DFT results

Q: What does DFT-r2SCAN give for a (0001)-oriented film of TaNi3 (approx. thickness 13 Å, Cu instead of the outermost Ni)?
A: The E_vac − E_F is 4.65 eV.

Q: What does DFT-PBEsol give for a (11-20)-oriented rhombohedral Ba2SrAg surface (R3m) (slab thickness = 9.0 Å)?
A: The E_vac − E_F is 2.54 eV.

Task: estimate the HISS result for a (10-10)-oriented trigonal CoAuCu4Sn6 surface (P-3m1) (slab thickness = 10.6 Å).
Answer: E_vac − E_F 4.42 eV

Task: estimate the DFT-PBEsol result for a (1 0 0)-oriented tetragonal U2Co2In surface (P4/mbm) (slab thickness = 14.6 Å).
Answer: E_vac − E_F 3.35 eV

Task: estimate the DFT-HSE06 result for a (1 1 0)-oriented cubic Mn2CoSn surface (F-43m) (slab thickness = 6.3 Å) (remark: doubtful).
Answer: E_vac − E_F 4.07 eV

Task: estimate the r2SCAN+SOC result for a (0 0 1)-oriented tetragonal TiW2 surface (I4/mmm) (slab thickness = 9.5 Å).
Answer: E_vac − E_F 4.02 eV

Task: estimate the DFT-PBEsol result for the (110) surface of CaMg2Y3 (P4/mmm) (10.6 Å film).
Answer: E_vac − E_F 3.27 eV

Q: What does DFT-r2SCAN give for a (1 0 0)-oriented tetragonal VGa3 surface (I4/mmm) (slab thickness = 3.7 Å)?
A: The E_vac − E_F is 4.61 eV.

Q: What does HISS give for a (0 0 1)-oriented monoclinic Ti8AlSb2 surface (C2/m) (slab thickness = 12.7 Å)?
A: The E_vac − E_F is 3.88 eV.

Task: estimate the DFT-HSE06 result for the (100) surface of La2Y2Ge2O (I4/mmm) (6.8 Å film).
Answer: E_vac − E_F 3.16 eV

Task: estimate the DFT-r2SCAN result for a (10-10)-oriented hexagonal Sr3RhIn3Sn2 surface (P-62m) (slab thickness = 20.0 Å).
Answer: E_vac − E_F 3.10 eV

Task: estimate the DFT-HSE06 result for a (110)-oriented film of SrSc4Zn5 (~7 Å thick, indexed on the ordered crystal's axes).
Answer: E_vac − E_F 3.63 eV

Q: What does DFT-PBEsol give for a (1 0 0)-oriented tetragonal FePt2Ni surface (I-4m2) (slab thickness = 3.7 Å)?
A: The E_vac − E_F is 5.17 eV.

Q: What does OFR2 give for a (1 1 0)-oriented tetragonal WIr2In surface (P4/mmm) (slab thickness = 16.1 Å)?
A: The E_vac − E_F is 4.57 eV.

Task: estimate the DFT-r2SCAN result for a (0 1 0)-oriented orthorhombic Hf3Rh2PdGaAl2 surface (Amm2) (slab thickness = 12.4 Å).
Answer: E_vac − E_F 4.21 eV

Task: estimate the MS-B86bl result for the (110) surface of MgAg8Sn2 (C2/m) (7.9 Å film).
Answer: E_vac − E_F 4.05 eV

Q: What does DFT-PBEsol give for the (10-10) surface of Fe6Co5Ni (P-3m1) (3.4 Å film)?
A: The E_vac − E_F is 4.39 eV.

Task: estimate the DFT-PBEsol result for a (0 0 1)-oriented tetragonal ZrIr2 surface (I4_1/amd) (slab thickness = 6.2 Å).
Answer: E_vac − E_F 4.71 eV

Task: estimate the DFT-HSE06 result for a (1 1 0)-oriented tetragonal TiIrCoAl surface (P4mm) (slab thickness = 6.4 Å).
Answer: E_vac − E_F 4.91 eV

Q: What does DFT-r2SCAN give for a (10-10)-oriented hexagonal Y3PtAl3Si2 surface (P-62m) (slab thickness = 17.8 Å)?
A: The E_vac − E_F is 2.90 eV.

Q: What does r2SCAN+SOC give for a (0 1 0)-oriented monoclinic ScHfAu4 surface (C2/m) (slab thickness = 8.8 Å)?
A: The E_vac − E_F is 4.11 eV.

Q: What does SCAN+rVV10 give for a (10-11)-oriented rhombohedral NbMo6 surface (R-3m) (slab thickness = 7.6 Å)?
A: The E_vac − E_F is 4.13 eV.

Task: estimate the r2SCAN+rVV10 result for the (100) surface of ZrAl2Si (I4/mmm) (3.8 Å film) (remark: doubtful).
Answer: E_vac − E_F 4.49 eV

Q: What does DFT-PBEsol give for the Te(Bi) defect in a sheet of AlBiSe (sublattice concentration 1/12)?
A: The E_vac − E_F is 3.61 eV.

Q: What does DFT-HSE06 give for a (0 1 0)-oriented orthorhombic Pd2SnP surface (Pnma) (slab thickness = 9.2 Å)?
A: The E_vac − E_F is 4.69 eV.

Q: What does optB88-vdW give for a (11-20)-oriented film of BaNiF6 (barium hexafluoronickelate(IV)) (approx. thickness 11 Å, Br instead of the outermost F)?
A: The E_vac − E_F is 4.77 eV.

Q: What does WC give for the (0001) surface of MgAg4Al2 (R-3m) (13.9 Å film)?
A: The E_vac − E_F is 3.94 eV.

Q: What does r2SCAN+rVV10 give for a (0001)-oriented rhombohedral MgNi2Cu3 surface (R-3m) (slab thickness = 6.3 Å)?
A: The E_vac − E_F is 4.40 eV.

Task: estimate the HSE12 result for a (1 0 0)-oriented tetragonal MgPt5Al2 surface (I4/mmm) (slab thickness = 4.0 Å) (remark: doubtful).
Answer: E_vac − E_F 4.58 eV

Task: estimate the DFT-r2SCAN result for a (0 1 0)-oriented orthorhombic IrAl3 surface (Cmcm) (slab thickness = 9.5 Å).
Answer: E_vac − E_F 4.51 eV

Task: estimate the DFT (LDA) result for Pb substituting for In in a sheet of InSbSe3 (14.3% Pb) (remark: doubtful).
Answer: E_vac − E_F 5.41 eV

Q: What does N12 give for a (3 1 1)-oriented L12 Fe3Pt surface (Pm-3m) (slab thickness = 6.6 Å)?
A: The E_vac − E_F is 4.23 eV.